{"compound": "low quartz (SiO₂)", "system": "Cr substituting for Si (Cr_{Si}), charge -1, spin 3/2, about C2 symmetry, nucleus: O with 2 Si at 1.60 to 1.63 Å, 3.62 Å from the atom with the most spin, mean of 2 alike", "method": "r²SCAN on HSE06 geometries", "remark": "in a test radical the isotropic part was over 25% off the all-electron value", "isotropic ¹⁷O hyperfine coupling a [MHz]": -0.91, "axial ¹⁷O hyperfine coupling b (A∥ = a + 2b) [MHz]": -0.23}
{"compound": "baddeleyite-type HfO₂", "system": "B substituting for Hf (B_{Hf}), charge 0, spin 1/2, about C1 symmetry, nucleus: O with 3 Hf at 2.05 to 2.10 Å, 2.83 Å from the atom with the most spin", "method": "DFT-HSE06", "isotropic ¹⁷O hyperfine coupling a [MHz]": -4.08, "axial ¹⁷O hyperfine coupling b (A∥ = a + 2b) [MHz]": -2.34, "quadrupole coupling eQVzz/h of ¹⁷O [MHz]": 0.91, "field-gradient asymmetry η": 0.81, "net spin on the atom (in its Voronoi cell) [electrons]": 0.011, "net s spin on the atom (in its PAW sphere) [electrons]": 0.001}
{"compound": "α-Al₂O₃", "system": "Si substituting for Al neighboring an O-site vacancy (Si_{Al}–V_{O}), charge 0, spin 1/2, about C1 symmetry, nucleus: O with 1 Si at 1.81 Å and 3 Al at 1.88 to 1.98 Å, 1.81 Å from the atom with the most spin", "method": "DFT-HSE06", "remark": "this charge is never the stable one", "isotropic ¹⁷O hyperfine coupling a [MHz]": -54.9, "axial ¹⁷O hyperfine coupling b (A∥ = a + 2b) [MHz]": -5.64, "quadrupole coupling eQVzz/h of ¹⁷O [MHz]": -2.75, "field-gradient asymmetry η": 0.87, "net spin on the atom (in its Voronoi cell) [electrons]": 0.035, "net s spin on the atom (in its PAW sphere) [electrons]": 0.006}